Si on one Ru site paired with F displaced from the center of a second, vacant Ru site in Ru (space group P63/mmc, no. 194) (96-atom host supercell) was studied in RPBE on rescaled r2SCAN geometries (remark: the same calculation in r2SCAN missed its lab check on indium's pairs in Cu and Ag; may include binding to the vacancy beside F; the interaction reaches far, so further shells and periodic images may matter), where its binding energy (of the most stable configuration found, positive if they attract) equals 0.445 eV.

Within r2SCAN meta-GGA, a Ta substitutional on Hf neighboring interstitial H (Ta_{Hf}–H_{i}) in baddeleyite-type HfO2 (total magnetic moment 1 μB for q = -1 and 2 μB for q = -2, metastable configuration at q = -1) (remark: the pair isn't bound at some charges; from an extrapolated curve; such barriers missed their lab check, and real ones can be far lower) is found to have a classical capture barrier from the configuration-coordinate curves (electron capture at charge -1) of 0.12 eV and a Marcus capture barrier (electron capture at charge -1) of 0.12 eV.

Within HSE06 on r2SCAN geometries, an O atom (bonded to 4 Zn at 1.89 to 2.06 Å) in amorphous oxide with a metal composition of In:Ga:Zn = 1:1:4 (quenched sample no. 5, free of defects) (remark: such values missed their lab check; a learned potential made the glass) is found to have a quadrupole coupling C_Q of ¹⁷O of 1.13 MHz.

The reaction Hf* + 4 F* + 2 N2H4(g) → Hf vacancy + HfF4(N2H4)2(g) at a top Hf atom (originally bonded to 6 F) on HfF4(100) surface (simulation cell with a 1.52 nm² cross-section parallel to the surface) was studied in HSE06-D3(BJ)//r2SCAN+rVV10 (remark: not checked against measurements), where its overall reaction energy per atom removed equals 1.07 eV.

Within CCSD(T)//ωB97X-D3(BJ), the gas-phase dissociative ionization e⁻ + SnCl3(SMe) → SnCl2(SMe)⁺ + Cl + 2 e⁻ (remark: not checked against measurements) is found to have a thermochemical threshold energy at 0 K of 11.45 eV.

bond scission in SiClN(CH3)2* to give N(CH3)2* and SiCl* on NiSi(010) with a mixed Ni–Si termination (axis convention b < a < c) was studied in rev-vdW-DF2, where its N-Si distance in the transition state (breaking bond) equals 2.66 Å, its magnitude of the transition state's imaginary frequency (rigid slab) equals 144 cm-1, its net Bader charge on the adsorbate in the transition state equals -0.52 e and its zero-point correction to the forward barrier equals -0.05 eV.

Within RPBE, Re diffusion along the Σ11 (113)[1-10] symmetric tilt grain boundary in fcc Ir (remark: the same calculation in r2SCAN missed its lab check; not relaxed in its magnetic state) is found to have an activation energy in the easiest direction minus the bulk's of -1.89 eV and an activation energy in the easiest direction minus the bulk's, plus the segregation energy of -1.93 eV.

A Ca substitutional on Al neighboring a Zr substitutional on Al (Ca_{Al}–Zr_{Al}) in w-AlN (charge -1, spin 1/2, about Cs symmetry, nucleus: Ca with 4 N at 2.19 to 2.26 Å, part of the defect, 3.23 Å from the atom with the most spin) was studied in r2SCAN on HSE06 geometries, where its quadrupole coupling eQVzz/h of ⁴³Ca equals -1.24 MHz and its net spin on the atom (in its Voronoi cell) equals 0.030 electrons.

The reaction Ge-Se + HBr → Ge-Br + H-Se of one molecule with one Ge-Se bond in a-GeSe2 (one typical bond, r = 2.65 Å, θ(Ge–Se–Ge) = 97°/105° to it, nearest neighbors of attacked Ge: 3 Se, of leaving Se: 3 Ge) was studied in PBE0-D3(BJ) on r2SCAN+rVV10 geometries (remark: not checked against measurements; a learned potential made the glass), where its energy of the molecule beside the bond before it reacts (relative to the free gas and the empty glass) equals 0.00 eV.

Al on Si's site next to interstitial H in beta-Si3N4 (space group P63/m) (net spin 1 μB at charge -1 and 0 μB at charge -2) was studied in HSE06 hybrid DFT (remark: one charge is never the lowest (negative U); it has rearranged away from the named sites; the pair isn't bound at some charges; one vibration describes it poorly; such values missed their lab check), where its Huang Rhys factor (charge -1, from the geometry of charge -2) equals 37, its effective phonon energy (charge -1, along the -1/-2 configuration coordinate) equals 52 meV, its Huang Rhys factor (charge -2, from the geometry of charge -1) equals 17, its effective phonon energy (charge -2, along the -1/-2 configuration coordinate) equals 102 meV, its emission width at 0 K (electron capture at charge -1) equals 0.46 eV and its emission width at 0 K (hole capture at charge -2) equals 0.61 eV.

Within HSE06 ΔSCF on r2SCAN geometries, an Al substitutional on Zr neighboring a W substitutional on Hf (Al_{Zr}–W_{Hf}) in ordered Hf0.5Zr0.5O2 (space group Pc, no. 7) (polar orthorhombic phase, Hf and Zr in alternate (001) planes, charge +1, atom: Al with 6 O at 1.90 to 2.10 Å, part of the defect) (remark: such values missed their lab check, which had only other elements) is found to have a core-level Al 2p binding-energy shift (relative to Al on Hf's site at charge -1) of 0.09 eV.

The reaction Al(dmae)3* → Al vacancy + Al(dmae)3(g) (dmae = 2-dimethylaminoethoxide) at a top Al atom (originally bonded to 6 F) on α-AlF3(01-12) at its sixfold site (1.92 nm² cell) was studied in r2SCAN+rVV10 (remark: not checked against measurements; a state may be metastable), where its desorption energy of the etch product equals 6.53 eV.

Within r2SCAN+rVV10, a single Al adatom on graphene under 3% of biaxial tension (remark: this method missed its lab check on barriers) is found to have a hopping diffusion barrier in the easiest direction of 0.102 eV.

Within r2SCAN on HSE06 geometries, a substitutional Au dopant neighboring interstitial vanadium in diamond cubic Si (charge 0, spin 1, about C3v symmetry, nucleus: V with 9 Si at 2.46 to 2.75 Å and 1 Au at 2.58 Å, part of the defect and with the most spin) (remark: not checked against measurements) is found to have a quadrupole coupling eQVzz/h of ⁵¹V of -0.44 MHz.

AlH(CH3)2* → Al(CH3)2* + H* on Al/Rh-terminated RhAl(110) with 7.9 preadsorbed CH3 per nm² (1.01 nm² of surface per periodic cell) was studied in harmonic transition-state theory on r2SCAN+rVV10//rev-vdW-DF2 (remark: the same calculation in rev-vdW-DF2 missed its lab check on clean surfaces' barriers; the surface itself rearranges; the layer rearranges into a higher form than its reference, and a lower one may exist; any barrier to entering the layer is left out), where its log10 of the reaction probability per collision from the gas (300 °C, if the layer doesn't block it) equals -1.7.

The recoil ejection of F from the surface of initially bare cubic TaN(100), then modified (N replaced by 3 F: 2.6 per nm²) (kick along the outward normal to the F atom, which has 1 F-Ta bond to the surface and is outermost, 0.77 nm² cell at 0 K) was studied in r2SCAN molecular dynamics (remark: not checked against measurements; the fragment may still share charge with the slab where its flight was stopped; r2SCAN probably overstates the slab's magnetism), where its outward kinetic energy left to the F once it has escaped (estimated after a recoil of 6.487 eV) equals 0.20 eV.

Within optB88-vdW//rev-vdW-DF2, MoI2(ads) → MoI(ads) + I(ads) on Si-terminated Mo5Si3(110) (remark: the same calculation in rev-vdW-DF2 missed its lab check; the barrier may be too low, as DFT didn't follow the whole path) is found to have an activation barrier from the adsorbed reactant of 1.46 eV.

Within rev-vdW-DF2, the band of the Si-O stretch of OH bonded to Si (mixed with the motion of the slab's own bonds; the higher in wavenumber of 2 such; one mode per cell) at the reacting site before the step O-HfCl3* + O → O-HfOCl2* + Cl (earlier: HfCl4 binds at O-H and loses Cl as HCl) on alpha-cristobalite SiO2 (101) surface carrying 4.9 × 10¹⁴ single silanols/cm² (cell covering 1.6 square nanometres) (remark: such values missed their lab check in r2SCAN+rVV10) is found to have a harmonic wavenumber of 966 cm-1.

The etch step *Al + *OH + HI(g) → *Al-I + H2O(g) (HI turning OH into H2O) on amorphous Al2O3 with a surface OH concentration of 7.2 × 10¹⁴ cm⁻² (simulation cell with a 1.11 nm² cross-section parallel to the surface) was studied in r2SCAN+rVV10 (remark: not checked against measurements; one patch of a glass that a learned potential made; the surface is metastable, as it has a lower form), where its adsorption energy before reaction (negative if bound) equals -0.47 eV and its reaction energy (from the separated reactants to the separated products, at the best site found) equals -0.41 eV.

Within rev-vdW-DF2, H2 on nickel-terminated δ-Ni2Si(100) (axes b < a < c) with a pre-existing silicon coverage of 13.4 atoms per nm² (1.05 nm² of surface per periodic cell) (remark: this method missed its lab check on clean surfaces) is found to have an adsorption energy (negative if bound) of -0.08 eV.

Within RPBE//r2SCAN+rVV10, the surface formed by adsorbing HBr on bare rutile SnO2(110) at an areal density of 0.8 nm⁻² (simulation cell with a 1.29 nm² cross-section parallel to the surface) (remark: sensitive to the slab's thickness) is found to have a shift of the vacuum level from the unmodified surface (against the potential deep in the slab) of -0.02 eV.

Within r2SCAN meta-GGA, a B substitutional on Ge neighboring interstitial O (B_{Ge}–O_{i}) in zinc-blende Si0.5Ge0.5 (space group F-43m, no. 216) (an ordered alloy, charge -1, Cs symmetry, local vibrational mode: the 5th highest of 11, mostly of atoms other than the defect's O and B) is found to have a harmonic wavenumber of 432 cm-1 and a harmonic wavenumber (¹⁸O in place of ¹⁶O at the defect's O) of 432 cm-1.

Within PBEsol on rescaled r2SCAN geometries, a freestanding 1.88 nm thick membrane with (101) surface orientation, made of Os2Al3 (space group I4/mmm, no. 139) (31 atomic planes, both surfaces truncated at the Al plane 0.59 Å above the next Al plane) (remark: this method missed its lab check on elements' work functions) is found to have a work function of 4.00 eV.

An In atom (neighbours O at 2.06, 2.18, 2.20, 2.20 and 2.31 Å; nearest metal Ga at 2.99 Å; 3.96 Å from the defect) at an O vacancy (charge +2; the missing O was bonded to 3 In and 1 Ga; nearest metals In at 2.3 Å, In at 2.3 Å, Ga at 2.5 Å, In at 2.9 Å and Ga at 3.6 Å) in amorphous In-Ga-O with In:Ga = 1:2 was studied in LAK ΔSCF on r2SCAN geometries (remark: not checked against measurements; a learned potential made the glass; includes a lasting rearrangement of the glass; without the cell's charged background, about 0.2 eV higher per unit of positive charge), where its core-level In 3d binding-energy shift (relative to its element's mean in the defect-free film) equals 0.43 eV.

The reaction HF(g) → F(surface) + 1/2 H2(g) on F-adsorbed Ag(111) (θ = 10.4 F/nm², initially adsorbate-free surface) (simulation cell with a 0.86 nm² cross-section parallel to the surface) was studied in r2SCAN+rVV10 (remark: this method missed its lab check; a rebuilt layer, which a real surface needn't reach), where its mean reaction energy (from zero up to this coverage) equals 0.19 eV.

An ordered alloy with S substituting for 1 of 16 Ge atoms in Ge (space group Fd-3m, no. 227) (cell formula Ge15S, SG F-43m, charge 0) was studied in RPBE, where its mean lattice constant a (of the host's cell) equals 5.853 Å.

A surface O atom (bonded to 3 Zr, and to Si of the adsorbate; 0.9 Å below the adsorbate-free surface's top heavy atom) beside intact adsorbed Si2H6 on hydroxylated monoclinic ZrO2(-111) surface (4.5 bridging OH/nm²) (adsorbed at an areal density of 0.75/nm²) was studied in HSE06 ΔSCF on r2SCAN+rVV10 geometries (remark: its lab check passed, but had no case like this; a bond of the surface opens), where its core-level O 1s binding energy (from the vacuum level of the adsorbate-free surface, calibrated to one measured line) equals 534.79 eV and its core-level O 1s binding-energy shift (relative to the substrate's own line) equals 0.16 eV.

Within r2SCAN meta-GGA, Hf on Ni's site in amorphous Ni60Nb40 (mean over sites) (remark: a learned potential made the glass) is found to have a Bader charge of Hf of 1.10 e, a Bader volume of Hf of 14.3 Å³, a magnetic moment of Hf of 0 μB and a distance from Hf to its nearest atom of 2.48 Å.

AlH(CH3)2 adsorbed on Al/Ni-terminated NiAl(110) precovered with 1.2 iPr-dad per nm² (1.64 nm² cell, iPr-dad: 1,4-diisopropyl-1,4-diazabutadiene) was studied in rev-vdW-DF2 (remark: this method missed its lab check on clean surfaces), where its adsorption energy (negative if bound) equals -1.84 eV.

Interstitial vanadium in Ti5Si3 (space group P63/mcm, no. 193) was studied in PBEsol on r2SCAN geometries (remark: not checked against measurements), where its solution energy (against bulk V) equals 2.37 eV.

A Zn atom (bonded to 4 O at 1.90 to 2.25 Å) in amorphous In-Zn oxide (In:Zn = 1:2) (defect-free, quenched sample 7) was studied in r2SCAN meta-GGA (remark: such values missed their lab check; a learned potential made the glass), where its quadrupole coupling C_Q of ⁶⁷Zn equals 39.0 MHz and its field-gradient asymmetry η equals 0.32.

Within r2SCAN ΔSCF on HSE06 geometries, a Si atom (bonded to 3 O at 1.60 to 1.61 Å and 1 N at 1.73 Å; bonded to the added O; 0.8 Å into the amorphous SiO2 from the interface) at an N dangling bond (backed by two Si) with O in place of the N (charge 0; 0.1 Å into the amorphous SiO2 from the interface) in a stack of nitrided SiO2 on Si0.75Ge0.25(110) with the in-plane lattice constant of Si (remark: atoms' shifts narrowly missed their lab check; one small model of the interface; the frozen core made Si's shifts 12% too large in test molecules) is found to have a core-level Si 2p binding-energy shift (relative to the same atom without the defect) of 0.37 eV.